DFT results

| crystal | symmetry | system | theory | remark | total spin moment m_s of the cell [μ_B] |
|---|---|---|---|---|---|
| Ba3HfO9Ti2 | P-3m1 | point defect Ga_Ti, 1 in 6 | r²SCAN | doubtful | 1 |